When hole carriers in Ta4Li2O11 (space group R-3c) is calculated with HSE06 + SOC, the Seebeck coefficient at 600 K and a carrier concentration of 1e+18 cm⁻³ is 724 μV/K, the Seebeck coefficient at 600 K and a carrier concentration of 1e+19 cm⁻³ is 526 μV/K, the Seebeck coefficient at 600 K and a carrier concentration of 1e+20 cm⁻³ is 333 μV/K and the Seebeck coefficient at 600 K and a carrier concentration of 1e+21 cm⁻³ is 169 μV/K.

When hole carriers in SrHCl (space group P4/nmm) is calculated with r²SCAN + SOC (remark: The holes are so heavy that they may hop rather than move in bands, which the calculation assumes), the Seebeck coefficient at 600 K and a carrier concentration of 1e+18 cm⁻³ is 831 μV/K, the Seebeck coefficient at 600 K and a carrier concentration of 1e+19 cm⁻³ is 633 μV/K, the Seebeck coefficient at 600 K and a carrier concentration of 1e+20 cm⁻³ is 434 μV/K and the Seebeck coefficient at 600 K and a carrier concentration of 1e+21 cm⁻³ is 232 μV/K.

When hole carriers in BaSi2O5 (space group C2/c) is calculated with r²SCAN + SOC (remark: The holes are so heavy that they may hop rather than move in bands, which the calculation assumes), the Seebeck coefficient at 600 K and a carrier concentration of 1e+18 cm⁻³ is 772 μV/K, the Seebeck coefficient at 600 K and a carrier concentration of 1e+19 cm⁻³ is 573 μV/K, the Seebeck coefficient at 600 K and a carrier concentration of 1e+20 cm⁻³ is 376 μV/K and the Seebeck coefficient at 600 K and a carrier concentration of 1e+21 cm⁻³ is 188 μV/K.

We ran HSE06 + SOC on hole carriers in LaTeF (space group P6_3/mmc) and found that its Seebeck coefficient at 600 K and a carrier concentration of 1e+18 cm⁻³ is 504 μV/K, its Seebeck coefficient at 600 K and a carrier concentration of 1e+19 cm⁻³ is 311 μV/K, its Seebeck coefficient at 600 K and a carrier concentration of 1e+20 cm⁻³ is 150 μV/K and its Seebeck coefficient at 600 K and a carrier concentration of 1e+21 cm⁻³ is 72 μV/K.

When hole carriers in CaSr8P6 (space group R-3) is calculated with HSE06 + SOC, the Seebeck coefficient at 600 K and a carrier concentration of 1e+18 cm⁻³ is 542 μV/K, the Seebeck coefficient at 600 K and a carrier concentration of 1e+19 cm⁻³ is 345 μV/K, the Seebeck coefficient at 600 K and a carrier concentration of 1e+20 cm⁻³ is 163 μV/K and the Seebeck coefficient at 600 K and a carrier concentration of 1e+21 cm⁻³ is 44 μV/K.

When hole carriers in elpasolite-type AlNaRb2F6 is calculated with HSE06 + SOC (remark: The holes are so heavy that they may hop rather than move in bands, which the calculation assumes), the Seebeck coefficient at 600 K and a carrier concentration of 1e+18 cm⁻³ is 886 μV/K, the Seebeck coefficient at 600 K and a carrier concentration of 1e+19 cm⁻³ is 688 μV/K, the Seebeck coefficient at 600 K and a carrier concentration of 1e+20 cm⁻³ is 490 μV/K and the Seebeck coefficient at 600 K and a carrier concentration of 1e+21 cm⁻³ is 291 μV/K.

When electrons in CdSO4 (space group Cmcm) is calculated with HSE06 + SOC, the Seebeck coefficient at 600 K and a carrier concentration of 1e+18 cm⁻³ is -479 μV/K, the Seebeck coefficient at 600 K and a carrier concentration of 1e+19 cm⁻³ is -284 μV/K and the Seebeck coefficient at 600 K and a carrier concentration of 1e+20 cm⁻³ is -113 μV/K.

When hole carriers in yavapaiite-type SrGeP2O8 (space group C2/m) is calculated with r²SCAN + SOC, the Seebeck coefficient at 600 K and a carrier concentration of 1e+18 cm⁻³ is 749 μV/K, the Seebeck coefficient at 600 K and a carrier concentration of 1e+19 cm⁻³ is 551 μV/K, the Seebeck coefficient at 600 K and a carrier concentration of 1e+20 cm⁻³ is 353 μV/K and the Seebeck coefficient at 600 K and a carrier concentration of 1e+21 cm⁻³ is 161 μV/K.